DFT results

When TaRuNi4 (F-43m) is calculated with HISS, the D(E) averaged from about 0.2 eV below to about 0.2 eV above E_F is 0.593 states/eV per atom, the DOS spin polarization near E_F is -33.04 % and the largest on-site spin moment is 1.818 Bohr magnetons.